Simulation summary

Al2TeO6 (space group P-42_1m, No. 113) by MACE-MPA-0+D3(BJ) (machine-learned potential) → lowest optical phonon at the zone centre (negative if imaginary) 120.0 cm⁻¹
H3Cu2O3Br (space group R-3m) by SevenNet-l3i5 (machine-learned potential) → lowest optical phonon at the zone centre (negative if imaginary) 29.50 cm⁻¹
Sc3AlN4 (space group P4/mmm) by PET-MAD-S 1.6 (machine-learned potential) → lowest optical phonon at the zone centre (negative if imaginary) -79.77 cm⁻¹
AuAl5S8 (space group F-43m) by PBE+D4 → lowest optical phonon at the zone centre (negative if imaginary) 68.22 cm⁻¹
ordered In0.5Al0.5P0.5As0.5 (space group R3m, No. 160) by PBEsol+D3(BJ) → lowest optical phonon at the zone centre (negative if imaginary) 57.30 cm⁻¹
orthorhombic perovskite barium zirconium sulfide, +2% (100) biaxial strain by r²SCAN → lowest optical phonon at the zone centre (negative if imaginary) 45.52 cm⁻¹
Mg3SeTe2 (space group Imm2, No. 44) by CHGNet 0.3.0 (machine-learned potential) → lowest optical phonon at the zone centre (negative if imaginary) 39.64 cm⁻¹
SnCa2PCl3 (space group P4/mmm, No. 123) by PET-OMat-S (machine-learned potential) → lowest optical phonon at the zone centre (negative if imaginary) -37.33 cm⁻¹
zinc-blende HgSe (space group F-43m), +2.4% biaxial strain in the (111) plane by Stillinger-Weber (force field) → lowest optical phonon at the zone centre (negative if imaginary) 208.6 cm⁻¹
Ca3PSb (space group Pmm2, No. 25), (010) plane strained biaxially by -2.25%, remaining dimensions unchanged by PET-MAD-S 1.6 (machine-learned potential) → lowest optical phonon at the zone centre (negative if imaginary) 77.33 cm⁻¹
PtInAl (space group F-43m) by LDA → lowest optical phonon at the zone centre (negative if imaginary) 171.6 cm⁻¹
CGeSi14 (space group P-42m, No. 111) by PET-MAD-S 1.6 (machine-learned potential) → lowest optical phonon at the zone centre (negative if imaginary) 118.4 cm⁻¹
GaI3, sheet, on the lattice of InI3 by GGA-PBE → lowest optical phonon at the zone centre (negative if imaginary) 31.47 cm⁻¹
ordered Mg0.25Hg0.25Zn0.5O (space group P3m1, No. 156) by PBEsol+D3(BJ) → lowest optical phonon at the zone centre (negative if imaginary) 25.85 cm⁻¹
1T-platinum ditelluride by LDA → lowest optical phonon at the zone centre (negative if imaginary) 104.8 cm⁻¹
α-titanium (space group P6_3/mmc, No. 194) by PET-OMat-S (machine-learned potential) → lowest optical phonon at the zone centre (negative if imaginary) 154.5 cm⁻¹
Mg3ZnO4 (space group Cmmm) by GGA-PBE → lowest optical phonon at the zone centre (negative if imaginary) 151.7 cm⁻¹, mean electronic relative permittivity 3.607
LuRu2Si2 (space group I4/mmm) by GGA-PBEsol → lowest optical phonon at the zone centre (negative if imaginary) 107.3 cm⁻¹
Ag5PS4 (space group Cmc2_1, No. 36) by MACE-MPA-0 (machine-learned potential) → lowest optical phonon at the zone centre (negative if imaginary) 18.62 cm⁻¹
rhombohedral LaAlO3 (space group R-3c), +1.5% uniaxial strain along [11-20] by GGA-PBEsol → lowest optical phonon at the zone centre (negative if imaginary) 56.66 cm⁻¹
AlCu2Ru (space group R-3m, No. 166) by PET-OMat-S (machine-learned potential) → lowest optical phonon at the zone centre (negative if imaginary) 92.41 cm⁻¹
CdCs2Se2O6 (space group R-3m, No. 166), at the lattice parameters of Rb2CdSe2O6 by LDA → lowest optical phonon at the zone centre (negative if imaginary) 83.74 cm⁻¹, mean electronic relative permittivity 3.737, long-wavelength refractive index (mean over directions) 1.933, birefringence (extraordinary less ordinary index) -0.139
scandium aluminate (ScAlO3), two-dimensional (2D) nanosheet by PET-OMat-S (machine-learned potential) → lowest optical phonon at the zone centre (negative if imaginary) 64.08 cm⁻¹
t-zirconium dioxide, uniaxially strained by +3.6% along [110] by GGA-PBEsol → lowest optical phonon at the zone centre (negative if imaginary) 66.50 cm⁻¹, mean electronic relative permittivity 5.627, long-wavelength refractive index (mean over directions) 2.372 [measured: ZrO2 (tetragonal, P42/nmc): refractive index = 2.05 (film, visible region, approximate); unstrained ZrO2 (tetragonal, P42/nmc): electronic permittivity = 4.9 (orientation average)]
VHf4CN4 (space group R3m, No. 160) by SevenNet-l3i5 (machine-learned potential) → lowest optical phonon at the zone centre (negative if imaginary) 61.82 cm⁻¹
GeSn2N4 (space group P2_1/m, No. 11) by GGA-PBEsol → lowest optical phonon at the zone centre (negative if imaginary) 60.88 cm⁻¹
ordered TaW0.5Mo0.5P2 (space group P3m1, No. 156) by PET-OMat-S (machine-learned potential) → lowest optical phonon at the zone centre (negative if imaginary) 95.01 cm⁻¹
FeB-type TiSi (space group Pnma), +1.5% uniaxial strain along [010] by r²SCAN → lowest optical phonon at the zone centre (negative if imaginary) 174.9 cm⁻¹
SnCSi2O8 (space group Immm, No. 71) by GGA-PBE → lowest optical phonon at the zone centre (negative if imaginary) -468.9 cm⁻¹
TaSi (space group P6_3/mmc, No. 194), at 3 GPa by MACE-MPA-0 (machine-learned potential) → lowest optical phonon at the zone centre (negative if imaginary) 11.07 cm⁻¹
AlB2N2P (space group Cm, No. 8), uniaxially strained by -1.5% along [001] by PET-MAD-S 1.6+D3(BJ) (machine-learned potential) → lowest optical phonon at the zone centre (negative if imaginary) 174.5 cm⁻¹
Co2MoTiSi2 (space group P2_1/m, No. 11) by PET-OMat-S (machine-learned potential) → lowest optical phonon at the zone centre (negative if imaginary) 141.6 cm⁻¹